Calculated properties

PBEsol+D3 predicts that As2S2Se [I41md] (remark: doubtful: it relaxed to a cell whose proportions differ from the given one's by over 8%) has a harmonic average of the effective mass of holes over crystal directions of 0.561 m_0.
GGA-PBEsol gives otavite (cadmium carbonate) [R3̄c] a harmonic average of the effective mass of holes over crystal directions of 1.641 m_0.
GGA-PBEsol gives Sn2GeSiO8 [Pm] a harmonic average of the effective mass of holes over crystal directions of 1.528 m_0, a Hill-averaged shear modulus G_H of 111.9 GPa, an E_VRH of 286.9 GPa, a Poisson's ratio (Voigt–Reuss–Hill average) of 0.282, a longitudinal wave velocity of the polycrystalline aggregate of 7.701 km/s and a transverse sound velocity v_t of the polycrystalline aggregate of 4.242 km/s.
Experiment gives Bi2Te3 (R-3m) a hole mass of 0.21 m_e (300 K). LDA (VWN) gives rhombohedral bismuth telluride a harmonic average of the effective mass of holes over crystal directions of 0.143 m_0.